With DFT (r2SCAN), we obtain for Ta2W2Ru intermetallic (I4/mmm) a formation energy of -0.24 eV/atom.
Calculations on Hg2Zn2STe3 (Pm) with DFT (r2SCAN) yield a formation energy of -0.36 eV/atom.
Calculations on LiBaP (P63/mmc) with DFT (r2SCAN) yield a formation energy of -1.11 eV/atom.
Calculations on Al4GaN2As3 (R3m) with rev-vdW-DF2 (remark: doubtful: it includes the strain energy of another functional's geometry) yield a formation energy of -0.43 eV/atom.
With hybrid DFT (HSE06), we obtain for ZnCuAgSiS4 (I-4) a formation energy of -0.64 eV/atom.
Calculations on V2TaSiC4 (P3m1) with mBEEF yield a formation energy of 0.05 eV/atom.
Calculations on Au4GeBi2S (I4/mmm) with DFT (r2SCAN) yield a formation energy of 0.13 eV/atom.
Calculations on ZrNb2Pt intermetallic (P4_2/mmc) with DFT (r2SCAN) yield a formation energy of -0.52 eV/atom.